First-principles data

We ran r²SCAN+rVV10 on the reaction S-S + CH3OH → S-OCH3 + H-S of one molecule with one S-S bond in amorphous GeS₂ network (at one 2.06 Å bond picked as typical, with the attacked S bonded to 1 S and 1 Ge, and the leaving S to 2 S at an angle of 107° to the bond, at the transition state) (remark: a learned potential made the glass) and found that its partial charge of the attacked sulfur from Bader analysis is -0.14 e, its Bader charge of the leaving sulfur is 0.16 e, its Bader charge of the molecule-derived O is -1.07 e and its net atomic charge of the transferred H from Bader analysis is 0.24 e.